{"formula": "In3AlO6", "sg": "Cm", "xc": "PBE", "electron effective mass [m_e]": 0.19}
{"formula": "HfGa (11-20) surface", "sg": "P-6m2", "case": "7.8 Å thick film", "xc": "RPBE", "work function [eV]": 3.1}
{"formula": "InGaPAs", "sg": "P3m1", "case": "Sn replacing As (Sn_As) (next to 3 Ga and 1 In), 25% Sn-doped", "xc": "PBEsol", "calculated gap between filled and empty levels [eV]": 0.000}
{"formula": "SnGeSb2Te5", "sg": "Cm", "xc": "r²SCAN+rVV10", "remark": "doubtful: it includes the strain energy of another functional's geometry", "formation energy [eV/atom]": -0.1}
{"formula": "chalcopyrite zinc silicon diarsenide", "sg": "I-42d", "case": "neutral Zn-on-Si antisite (Zn_Si), -1% biaxial epitaxial strain on (001) (ordered-phase indexing), 32-atom simulation cell, elemental phases as reference", "xc": "PBEsol", "formation energy [eV]": 0.9}
{"formula": "PdAuSn8 (010) surface", "sg": "C222", "case": "11.5 Å thick film", "xc": "vdW-DF-cx", "remark": "doubtful: it includes the strain energy of another functional's geometry", "surface energy [J/m2]": 0.6}
{"formula": "rhenium (Re)", "sg": "P63/mmc", "case": "(0001) facet, 15.7 Å thick film", "xc": "r2SCAN", "work function [eV]": 5.1, "experiment": "Re (hcp, P63/mmc): work function = 5.5 eV ((0001) face, highest reported value)"}
{"formula": "Ti3C2Si", "sg": "P63/mmc", "case": "As substituting for Si, 1 in 8", "xc": "PBEsol", "lattice constant a [Å]": 3.046, "lattice constant c [Å]": 17.56, "mean distance from the doped site to its 6 nearest neighbours [Å]": 2.681, "change in volume per atom [%]": 0.136}
{"formula": "TiPdGe (10-10) surface", "sg": "P-62m", "case": "15.4 Å thick film", "xc": "PBEsol", "density of states within about 0.2 eV of the Fermi level [states/eV per atom]": 0.752}
{"formula": "W2AlN", "sg": "P63/mmc", "xc": "PBEsol", "density of states within about 0.4 eV of the Fermi level [states/eV per atom]": 0.553}
{"formula": "TaMnGe4 (100) surface", "sg": "C2/m", "case": "16.3 Å thick film", "xc": "PBE", "density of states within about 0.2 eV of the Fermi level [states/eV per atom]": 0.490, "spin polarisation near the Fermi level [%]": 1.34, "largest spin moment on one atom [μB]": 1.637}
{"formula": "Zr3Ti2C5 (010) surface", "sg": "C2/m", "case": "9.2 Å thick film", "xc": "PBE", "density of states within about 0.2 eV of the Fermi level [states/eV per atom]": 0.175}